Crystal  Space group  Theory  Volume [A^3/atom]
titanium niobium carbide (TiNbC₂)  R3̄m  MACE-MPA-0 (machine-learned potential)  10.8